* Li2RbF3 (I4/mmm, No. 139): r2SCAN bulk over shear modulus 2.23, longitudinal sound speed 4.84 km/s, transverse sound speed 2.56 km/s, mean sound speed 2.86 km/s, Debye temperature 371 K, minimum lattice thermal conductivity 1.0 W/(m K)
* ZrCu2TeSe2 (C2/m, No. 12): r2SCAN nearest neighbours (Cu–Se) 2.40 Å, nearest neighbours (Cu–Te) 2.55 Å, nearest neighbours (Zr–Se) 2.66 Å
* Ni3La2Si (P63/mmc, No. 194): r2SCAN interband ε2 (0.5 eV) 66, interband ε2 (0.75 eV) 62, interband ε2 (1 eV) 38, interband ε2 (1.25 eV) 29, interband ε2 (1.5 eV) 30, interband ε2 (2 eV) 28
* MnZn8 (I4/mmm): r2SCAN largest spin moment within a sphere 3.65 μB
* C12H11N5O2S (Pc, No. 7): r²SCAN+rVV10 mean Bader basin volume (C) 10.0 Å³, mean Bader basin volume (H) 4.9 Å³, mean Bader basin volume (O) 16.9 Å³, mean Bader basin volume (N) 12.3 Å³, mean Bader basin volume (S) 30.2 Å³
* CrSe3 (P21/m, No. 11): r²SCAN+rVV10 elastic constant (C44) 11.1 GPa, elastic constant (C55) 13.9 GPa, elastic constant (C66) 8.7 GPa, elastic constant (C15) -4.8 GPa, elastic constant (C25) 2.3 GPa, elastic constant (C35) 5.4 GPa
* AlGaCuMg3Y3 (P-6, No. 174): r2SCAN states at the Fermi level per eV per atom of its element (Y 4d) 0.67, states at the Fermi level per eV per atom of its element (Cu 3d) 0.038, states at the Fermi level per eV per atom of its element (Ga 4s) 0.009, states at the Fermi level per eV per atom of its element (Ga 4p) 0.30, states at the Fermi level per eV per atom of its element (Al 3p) 0.44
* Y4Ca3Se8 (C2/m, No. 12): HSE06 calculated band gap 0.0 eV